Eu2TeBr2 [R-3m] was studied in r2SCAN+rVV10, where its mean atomic volume equals 35.1 Å³/atom. Within r²SCAN, the (0001) face of Pt4B [R-3m] (top layer 2 Pt, then B) is found to have a Pt surface-atom displacement along the outward normal, referenced to the slab center of 0.05 Å.